First-principles data

Crystal & Symmetry & Theory & Result \\
\hline
MgMnCl4 & R-3m & r2SCAN+U+rVV10 & effective density of valence states at 300 K 1.7e+20 per cm³; distance to the next valence band of its spin 0.00 eV; distance to the valence top of the other spin 1.03 eV \\
thallium chromium bromide TlCrBr$_4$ & C2/c, no. 15 & r2SCAN+U+rVV10 & effective density of valence states at 300 K 1.4e+20 per cm³; distance to the next valence band of its spin 0.13 eV; distance to the valence top of the other spin 0.01 eV \\
cesium actinium uranium telluride Cs$_3$AcU$_2$Te$_6$ & C2/m, no. 12 & r2SCAN+rVV10 & effective density of valence states at 300 K 7.6e+20 per cm³; distance to the next valence band of its spin 0.00 eV; distance to the valence top of the other spin 1.52 eV \\
rubidium neptunium plutonium selenide Rb$_3$Np$_2$PuSe$_6$ & C2/m, no. 12 & r2SCAN+rVV10 & effective density of valence states at 300 K 2.4e+20 per cm³; distance to the next valence band of its spin 0.03 eV; distance to the valence top of the other spin 1.58 eV \\
sodium plutonium fluoride NaPuF$_5$ & P-1, no. 2 & r2SCAN & effective density of valence states at 300 K 3.6e+20 per cm³; distance to the next valence band of its spin 0.22 eV; distance to the valence top of the other spin 2.05 eV \\
Fe$_2$TiV$_3$(PO$_4$)$_6$ & P1, no. 1 & r2SCAN+U & effective density of valence states at 300 K 2.1e+20 per cm³; distance to the next valence band of its spin 0.10 eV; distance to the valence top of the other spin 0.64 eV \\
TlMnFe2Br8 & Cm & r2SCAN+U+rVV10 & effective density of valence states at 300 K 2.8e+20 per cm³; distance to the next valence band of its spin 0.43 eV; distance to the valence top of the other spin 0.49 eV \\
Tm6PuO12 & R-3 & r2SCAN & effective density of valence states at 300 K 7e+20 per cm³; distance to the next valence band of its spin 0.60 eV; distance to the valence top of the other spin 0.74 eV \\
strontium iron plutonium oxide Sr$_2$FePuO$_6$ & P2$_1$/c, no. 14 & r2SCAN+U & effective density of valence states at 300 K 7.7e+19 per cm³; distance to the next valence band of its spin 0.01 eV; distance to the valence top of the other spin 1.32 eV \\
orthorhombic YbCoO$_3$ & - & r2SCAN+U & effective density of valence states at 300 K 2.3e+20 per cm³; distance to the next valence band of its spin 0.00 eV; distance to the valence top of the other spin 0.20 eV \\
potassium lithium neptunium sulfide KLi$_2$Np$_3$S$_8$ & R3m, no. 160 & r2SCAN+rVV10 & effective density of valence states at 300 K 4.8e+20 per cm³; distance to the next valence band of its spin 0.00 eV; distance to the valence top of the other spin 0.57 eV \\
europium beryllium hydride EuBeH$_4$ & Pnma, no. 62 & r2SCAN & effective density of valence states at 300 K 1.7e+21 per cm³; distance to the next valence band of its spin 0.00 eV \\